Computed values

decomposition of NbI₅* to NbI₄* + I* over silicon-terminated NbSi₂(101̄2) with preadsorbed chlorine (7.8 atoms/nm²), 1.53 nm² cell by harmonic transition-state theory on RPBE//rev-vdW-DF2 (remark: the surface itself rearranges; the layer rearranges into a lower form than its reference; an adsorbed state may be short-lived; it may split as it lands; the layer has a lower arrangement that the search missed; counts from the reactant's rearranged layer; the top may be too high, as its layer is in a higher form than the reactant's; no saddle, as the path falls straight to the products; may be too fast, as any rise to the separated fragments isn't counted; the reactant is unbound in this method, so this means little) => log10 of the forward rate constant in s⁻¹ (200 °C) 8.7, log10 of the forward rate constant in s⁻¹ (300 °C) 9.4, log10 of the forward rate constant in s⁻¹ (400 °C) 9.9
YAG garnet, point defect Au_Y by DD-RSH-CAM => emission width at 300 K (hole capture at charge -2) 0.73 eV
a shorted capacitor of polar (Pca21) Hf0.5Zr0.5O2 (111) between Ru(0001) electrodes, 6 cation planes thick, ordered alloy, hcp Ru strained to fit the film, abrupt single-domain model, polarization counted from cubic fluorite, with Sc in place of all the outermost cations and 1/2 O removed for each outermost cation at its top interface, polarized away from the top interface by RPBE on r²SCAN+rVV10 geometries (remark: not checked against measurements) => shift of the top interface's electron barrier from the stoichiometric interface's 0.35 eV
wurtzite gallium nitride, Fᵢ-P_N complex, net spin 1 μB at charge 0 and 0 μB at charge -1 by r²SCAN (remark: one charge is never the lowest (negative U); such barriers missed their lab check, and real ones can be far lower) => classical capture barrier from the configuration-coordinate curves (electron capture at charge 0) 0.15 eV
freestanding (210)-oriented brookite (Pbca) TiO₂ film 4 cation layers thick, indexed on a 9.2 × 5.4 × 5.1 Å cell, with 4 H2O taken up on each face per 73 Å² cell by r²SCAN+rVV10 (remark: not checked against measurements; sensitive to the arrangement of H) => mean bond length of OH bound to 2 cations (at the face with the higher vacuum level) 2.06 Å, mean Bader charge of OH bound to 2 cations (at the face with the higher vacuum level) -0.64 e, mean bond length of H2O bound to 1 cation (at the face with the higher vacuum level) 2.17 Å, mean Bader charge of H2O bound to 1 cation (at the face with the higher vacuum level) 0.04 e
zinc-blende GeSi (F4̄3m), Hᵢ-V_Si complex, an ordered alloy, net spin 0 μB at charge +1 and 1 μB at charge 0 by r²SCAN (remark: the carrier changes its orbital on the way; one charge would lose its carrier to a band; such barriers missed their lab check, and real ones can be far lower) => Marcus capture barrier (electron capture at charge +1) 1.92 eV, classical capture barrier from the configuration-coordinate curves (hole capture at charge 0) 0.04 eV, Marcus capture barrier (hole capture at charge 0) 0.03 eV
CH₃CH(CH₃)OH(ads) → CH₃CH(CH₂)OH(ads) + H(ads) on Ru(0001) with 1.3 nm⁻² of preadsorbed 2,3-dimethylbutadiene, 1.59 nm² cell, dmbd: 2,3-dimethylbutadiene by r²SCAN+rVV10//rev-vdW-DF2 (remark: the same calculation in rev-vdW-DF2 missed its lab check on clean surfaces' barriers) => activation barrier from the adsorbed reactant 0.73 eV
zinc-blende InP (F-43m), C on P's site next to P on In's site, charge 0, spin 1/2, about Cs symmetry, nucleus: P with 4 In at 2.56 to 2.57 Å, 4.33 Å from the atom with the most spin by r²SCAN on HSE06 geometries => net spin on the atom (in its Voronoi cell) 0.030 electrons
(CH₃)₃CNH₂ adsorbate on Rh(111) precovered with acetylacetonate (acac) at an areal density of 1.9 nm⁻², 1.57 nm² cell, acac: acetylacetonate by rev-vdW-DF2 => net Bader charge on the adsorbate 0.24 e, work function change on adsorption -0.29 eV, highest harmonic wavenumber of the adsorbate 3316 cm-1
subsurface interstitial P under the Pd(111) surface, 1.7 P atoms/nm², most stable site up to 2.15 Å deep by r²SCAN+rVV10 on rescaled rev-vdW-DF2 geometries (remark: the same calculation in rev-vdW-DF2 missed its lab check on pure metals) => absorption energy (P taken from gaseous PH3 minus 3/2 H2, negative if exothermic) -2.31 eV, energy relative to P on the surface -0.25 eV
vitreous MgSiO₃, reaction Mg-O + H2 → Mg-H + H-O of one molecule with one Mg-O bond, at one 2.21 Å bond picked as typical, with the attacked Mg bonded to 5 O, and the leaving O to 2 Si and 1 Mg at angles of 90° and 120° to the bond by transition-state theory on r²SCAN+rVV10 (remark: not checked against measurements; a learned potential made the glass; other bonds change too; the search is unsure in glasses with a metal; the highest of 2 saddles; no tunnelling or back reaction) => log10 of the rate constant in s⁻¹ (once the molecule is beside the bond, 400 °C) -8.9, log10 of the rate per bond in s⁻¹ (in equilibrium with the gas at 1 bar, 400 °C) -13.6, log10 of the rate constant in s⁻¹ (once the molecule is beside the bond, 900 °C) -0.4, log10 of the rate per bond in s⁻¹ (in equilibrium with the gas at 1 bar, 900 °C) -4.9
hydroxylated (101) face of α-cristobalite SiO₂ with 4.9 OH nm⁻² present as single silanols, band of the O-H stretch of weakly hydrogen-bonded OH bonded to Ga and Si (one mode per cell) at the reacting site after the step O-SiMe3* + GaMe3 → O-GaMe2* + SiMe4 (earlier: SiMe3(NMe2) binds at O-H and loses NMe2 as HNMe2), 1.6 nm² cell by r²SCAN+rVV10 (remark: such values missed their lab check in r2SCAN+rVV10; the product may have lower forms) => harmonic wavenumber 3599 cm-1, harmonic wavenumber with D in place of H 2622 cm-1